First-principles data

DFT-HSE06 gives Bi substitutional at the Mo site of freestanding single-layer 2H-MoTe$_2$ (remark: the defect holds the carrier little better than the perfect sheet does; a charge is only barely stable; such values missed their lab check) a (−1/−2) charge transition level above the VBM of 1.51 eV, a (−1/−2) charge transition level below the CBM of 0.06 eV and an ε(-1/-2) vs. vacuum of -3.71 eV.